Q: What does r2SCAN + spin-orbit coupling give for positive charge carriers (holes) in InGeS3 (C2/m) (remark: The undoped crystal's own electrons and holes change the coefficient by 10 μV/K or more up to 10¹⁹ per cm³ at 900 K, and the second set's often at heavier doping and lower temperature too. Those values hang on the gap, and on giving electrons and holes the same relaxation time. r2SCAN usually makes a gap too narrow. HSE06 gives these bands a gap of 1.41 eV)?
A: The absolute Seebeck coefficient S(T = 900 K) at doping level N = 1e+18 cm⁻³ is 20 uV/K, the absolute Seebeck coefficient S(T = 900 K) at doping level N = 1e+19 cm⁻³ is 498 uV/K, the absolute Seebeck coefficient S(T = 900 K) at doping level N = 1e+20 cm⁻³ is 320 uV/K and the absolute Seebeck coefficient S(T = 900 K) at doping level N = 1e+21 cm⁻³ is 124 uV/K.

Q: What does r2SCAN + spin-orbit coupling give for electron carriers in Cs2B12H12 (Fm-3)?
A: The absolute Seebeck coefficient S(T = 900 K) at doping level N = 1e+18 cm⁻³ is -562 uV/K, the absolute Seebeck coefficient S(T = 900 K) at doping level N = 1e+19 cm⁻³ is -364 uV/K and the absolute Seebeck coefficient S(T = 900 K) at doping level N = 1e+20 cm⁻³ is -178 uV/K.

Task: estimate the HSE06 + spin-orbit coupling result for positive charge carriers (holes) in antiperovskite Mg3BiN.
Answer: absolute Seebeck coefficient S(T = 900 K) at doping level N = 1e+18 cm⁻³ 435 uV/K, absolute Seebeck coefficient S(T = 900 K) at doping level N = 1e+19 cm⁻³ 342 uV/K, absolute Seebeck coefficient S(T = 900 K) at doping level N = 1e+20 cm⁻³ 166 uV/K and absolute Seebeck coefficient S(T = 900 K) at doping level N = 1e+21 cm⁻³ 80 uV/K

Q: What does r2SCAN + spin-orbit coupling give for electron carriers in BaZn2Sb2 (barium zinc antimonide) (Pnma) (remark: The undoped crystal's own electrons and holes change the coefficient by 10 μV/K or more up to 10¹⁹ per cm³ at 300 K, up to 10²⁰ at 600 K and up to 10²⁰ at 900 K, and the second set's often at heavier doping and lower temperature too. Those values hang on the overlap, and on giving electrons and holes the same relaxation time. r2SCAN can close a real gap. HSE06 gives these bands a gap of 0.05 eV)?
A: The absolute Seebeck coefficient S(T = 900 K) at doping level N = 1e+18 cm⁻³ is -57 uV/K, the absolute Seebeck coefficient S(T = 900 K) at doping level N = 1e+19 cm⁻³ is -67 uV/K, the absolute Seebeck coefficient S(T = 900 K) at doping level N = 1e+20 cm⁻³ is -118 uV/K and the absolute Seebeck coefficient S(T = 900 K) at doping level N = 1e+21 cm⁻³ is -58 uV/K.

Q: What does r2SCAN + spin-orbit coupling give for electrons in BiTaF8 (P21/m)?
A: The absolute Seebeck coefficient S(T = 900 K) at doping level N = 1e+18 cm⁻³ is -768 uV/K, the absolute Seebeck coefficient S(T = 900 K) at doping level N = 1e+19 cm⁻³ is -570 uV/K, the absolute Seebeck coefficient S(T = 900 K) at doping level N = 1e+20 cm⁻³ is -372 uV/K and the absolute Seebeck coefficient S(T = 900 K) at doping level N = 1e+21 cm⁻³ is -174 uV/K.

Task: estimate the HSE06 + spin-orbit coupling result for holes in MgMoO4 (I41/amd).
Answer: absolute Seebeck coefficient S(T = 900 K) at doping level N = 1e+18 cm⁻³ 897 uV/K, absolute Seebeck coefficient S(T = 900 K) at doping level N = 1e+19 cm⁻³ 699 uV/K, absolute Seebeck coefficient S(T = 900 K) at doping level N = 1e+20 cm⁻³ 500 uV/K and absolute Seebeck coefficient S(T = 900 K) at doping level N = 1e+21 cm⁻³ 302 uV/K

Task: estimate the HSE06 + spin-orbit coupling result for electron carriers in Li3Zn2SbO6 (C2/m).
Answer: absolute Seebeck coefficient S(T = 900 K) at doping level N = 1e+18 cm⁻³ -527 uV/K, absolute Seebeck coefficient S(T = 900 K) at doping level N = 1e+19 cm⁻³ -330 uV/K and absolute Seebeck coefficient S(T = 900 K) at doping level N = 1e+20 cm⁻³ -150 uV/K

Task: estimate the HSE06 + spin-orbit coupling result for positive charge carriers (holes) in CuAu-ordered CuInS2.
Answer: absolute Seebeck coefficient S(T = 900 K) at doping level N = 1e+18 cm⁻³ 726 uV/K, absolute Seebeck coefficient S(T = 900 K) at doping level N = 1e+19 cm⁻³ 541 uV/K, absolute Seebeck coefficient S(T = 900 K) at doping level N = 1e+20 cm⁻³ 345 uV/K and absolute Seebeck coefficient S(T = 900 K) at doping level N = 1e+21 cm⁻³ 162 uV/K

Q: What does r2SCAN + spin-orbit coupling give for electrons in Hf2N2S (P-3m1)?
A: The absolute Seebeck coefficient S(T = 900 K) at doping level N = 1e+18 cm⁻³ is -601 uV/K, the absolute Seebeck coefficient S(T = 900 K) at doping level N = 1e+19 cm⁻³ is -405 uV/K, the absolute Seebeck coefficient S(T = 900 K) at doping level N = 1e+20 cm⁻³ is -214 uV/K and the absolute Seebeck coefficient S(T = 900 K) at doping level N = 1e+21 cm⁻³ is -71 uV/K.

Q: What does HSE06 + spin-orbit coupling give for positive charge carriers (holes) in RhAs2 (rhodium arsenide) (P2_1/c)?
A: The absolute Seebeck coefficient S(T = 900 K) at doping level N = 1e+18 cm⁻³ is 204 uV/K, the absolute Seebeck coefficient S(T = 900 K) at doping level N = 1e+19 cm⁻³ is 418 uV/K, the absolute Seebeck coefficient S(T = 900 K) at doping level N = 1e+20 cm⁻³ is 299 uV/K and the absolute Seebeck coefficient S(T = 900 K) at doping level N = 1e+21 cm⁻³ is 118 uV/K.

Task: estimate the HSE06 + spin-orbit coupling result for electron carriers in Hg(NO3)(OH) (P2_1/c).
Answer: absolute Seebeck coefficient S(T = 900 K) at doping level N = 1e+18 cm⁻³ -590 uV/K, absolute Seebeck coefficient S(T = 900 K) at doping level N = 1e+19 cm⁻³ -393 uV/K, absolute Seebeck coefficient S(T = 900 K) at doping level N = 1e+20 cm⁻³ -204 uV/K and absolute Seebeck coefficient S(T = 900 K) at doping level N = 1e+21 cm⁻³ -63 uV/K

Q: What does r2SCAN + spin-orbit coupling give for electrons in W2SeS3 (P-6m2) (remark: The undoped crystal's own electrons and holes change the coefficient by 10 μV/K or more up to 10¹⁸ per cm³ at 900 K, and the second set's often at heavier doping and lower temperature too. Those values hang on the gap, and on giving electrons and holes the same relaxation time. r2SCAN usually makes a gap too narrow. HSE06 gives these bands a gap of 1.14 eV)?
A: The absolute Seebeck coefficient S(T = 900 K) at doping level N = 1e+18 cm⁻³ is -505 uV/K, the absolute Seebeck coefficient S(T = 900 K) at doping level N = 1e+19 cm⁻³ is -517 uV/K, the absolute Seebeck coefficient S(T = 900 K) at doping level N = 1e+20 cm⁻³ is -324 uV/K and the absolute Seebeck coefficient S(T = 900 K) at doping level N = 1e+21 cm⁻³ is -144 uV/K.